Calculated properties

MgZn7O8 (space group P3m1)
functional: r2SCAN
refractive indices for light polarised (across c): 2.010
refractive indices for light polarised (along c): 2.023

Al2 O10 Rb2 Si3 (space group Fdd2, orthorhombic)
functional: r2SCAN
refractive indices for light polarised (along a): 1.514
refractive indices for light polarised (along b): 1.519
refractive indices for light polarised (along c): 1.530

Ga2 Mg1 O6 Ti1 (space group R3, rhombohedral)
functional: r2SCAN
refractive indices for light polarised (across c): 2.117
refractive indices for light polarised (along c): 2.046

La2 O5 Se1 (space group Pc, monoclinic)
functional: r2SCAN
refractive indices for light polarised (at θ = 72° from z and φ = 0° from x): 1.895
refractive indices for light polarised (along b): 1.910
refractive indices for light polarised (along c): 1.942

chalcopyrite LiInTe$_{2}$
functional: r2SCAN and r2SCAN+rVV10
refractive indices for light polarised (across c): 2.511
refractive indices for light polarised (along c): 2.589

H9 N1 O13 Y4 (space group P2$_{1}$, monoclinic)
functional: r2SCAN
refractive indices for light polarised (at θ = 55° from z and φ = 180° from x): 1.676
refractive indices for light polarised (along b): 1.721
refractive indices for light polarised (at θ = 35° from z and φ = 0° from x): 1.730

Ag1 P1 S4 Zn1 (space group Pna2$_{1}$, orthorhombic)
functional: r2SCAN
refractive indices for light polarised (along a): 2.369
refractive indices for light polarised (along b): 2.433
refractive indices for light polarised (along c): 2.427

In2 O5 Zn2 (space group R3m, rhombohedral)
functional: r2SCAN
refractive indices for light polarised (across c): 2.117
refractive indices for light polarised (along c): 2.088
lab value: In2 O5 Zn2 (phase not stated): refractive index = 2.4 (film, approximate value)

As1 Ba1 Ca1 Mg1 Sb1 (space group Cmc2$_{1}$, orthorhombic)
functional: r2SCAN and r2SCAN+rVV10
refractive indices for light polarised (along a): 2.938
refractive indices for light polarised (along b): 2.944
refractive indices for light polarised (along c): 2.874

La2MgO2Se2 (space group P-4m2)
functional: r2SCAN
refractive indices for light polarised (across c): 2.303
refractive indices for light polarised (along c): 2.227

wurtzite AlSb (space group P6$_{3}$mc, hexagonal)
functional: r2SCAN and r2SCAN+rVV10
refractive indices for light polarised (across c): 3.139
refractive indices for light polarised (along c): 3.208
lab value: AlSb (F-43m): refractive index = 3.2 (optical region); AlSb (zincblende, F-43m): refractive index = 3.4 (300 K)

Al2 Ge1 Te4 (space group I-4, tetragonal)
functional: r2SCAN
refractive indices for light polarised (across c): 3.144
refractive indices for light polarised (along c): 2.838

Ag2InGaS4 (space group I-4)
functional: r2SCAN
refractive indices for light polarised (across c): 2.540
refractive indices for light polarised (along c): 2.509

As1 B1 O5 Pb1 (space group P3$_{1}$, trigonal)
functional: r2SCAN
refractive indices for light polarised (across c): 1.907
refractive indices for light polarised (along c): 1.956

O8 Sb3 Ta1 (space group Pc, monoclinic)
functional: r2SCAN
refractive indices for light polarised (at θ = 87° from z and φ = 180° from x): 2.163
refractive indices for light polarised (at θ = 3° from z and φ = 0° from x): 2.269
refractive indices for light polarised (along b): 2.291

P2 S6 Si1 (space group R3, rhombohedral)
functional: r2SCAN and r2SCAN+rVV10
refractive indices for light polarised (across c): 2.742
refractive indices for light polarised (along c): 2.107